Simulation summary

| Compound | Symmetry | Theory | Result |
|---|---|---|---|
| Ga2AlAsP4 | Amm2 | HSE06 | density of electronic states g(E) within roughly 0.2 eV on either side of the Fermi level 0.161 states/eV per atom |
| AlHfIrSr | #216 | SCAN | formation energy -0.23 eV per atom |